{"formula": "bare W(110)", "case": "surface W atom (bonded to 10 W, and to O of the adsorbate; 0.1 Å above the adsorbate-free surface's top heavy atom; one of 2 alike) beside intact adsorbed W(CO)6, coverage 0.88 per nm²", "xc": "r2SCAN+rVV10", "remark": "partly dissociated, with a bond stretched by over 18%; at best metastable, as a reacted form is lower", "shortest bond length W-W [Å]": 2.69, "longest bond length W-W [Å]": 3.19, "bond length W-O (to the adsorbate) [Å]": 2.37}
{"formula": "GaP:Cd (F-43m, N_Cd = 7.7×10²⁰ cm⁻³, 3.12% of Ga sites)", "case": "periodically doped with neutral impurities, r2SCAN cell parameters from before doping, excluding SOC", "xc": "LAK on r2SCAN geometries", "remark": "the same calculation in HSE06 missed its lab check", "calculated change in the band gap (undoped host with as many holes in jellium) [eV]": 0.021, "optical effective mass (undoped host with as many holes in jellium) [m_e]": 0.489, "unscreened plasma energy (undoped host with as many holes in jellium) [eV]": 1.48}
{"formula": "hydroxylated m-HfO2(-111) surface (OH coverage: 2.3 nm⁻² terminal, 2.3 nm⁻² bridging)", "case": "band of the rock of CH2 bonded to C and Si (mixed with the rock of CH2 bonded to two C; the lower in wavenumber of 2 such; one mode per cell) at the reacting site after the step O-H* + Si(nPr)Cl3 → O-Si(nPr)Cl2* + HCl, cell area 1.3 nm²", "xc": "r2SCAN+rVV10", "remark": "the product may have lower forms", "share of the named motion in the band [%]": 43}
{"formula": "cubic zinc sulfide", "case": "H_i defect, spin-polarized, total moment 1 μB at charge state 0 and 0 μB at charge state -1", "xc": "HISS", "remark": "one charge is never the lowest (negative U); this method missed its lab check", "transition level above valence band (0/-1) [eV]": 2.01, "transition level below conduction band (0/-1) [eV]": 1.91}